Computed values

r2SCAN+rVV10 predicts that rhombohedral Ge₂InSb₂ScTe₈ in R3m (remark: doubtful: it includes the strain energy of another functional's geometry) has an E_mix (ref. ScGeSbTe₄ and InGeSbTe₄, both R3m) of 0.538 meV atom⁻¹.